{"formula": "layered hexagonal (held flat) AlN with Zn on 8.33% of the cation sites and Zr on 8.33% of the cation sites", "case": "clamped to the wurtzite phase's (0001) plane at +1% biaxial strain, one quasi-random Al40Zn4Zr4N48 cell", "xc": "r2SCAN+rVV10", "average effective coordination number of N": 3.6, "d_mean(N), bond length [Å]": 1.873}
{"formula": "layered hexagonal AlN co-doped with 16.7 cat% Mg and 16.7 cat% Hf, held flat", "case": "epitaxially strained to the (0001) plane of the wurtzite phase at -1% biaxial strain, single Al32Mg8Hf8N48 SQS", "xc": "r2SCAN+rVV10", "average effective coordination number of N": 3.4, "d_mean(N), bond length [Å]": 1.869}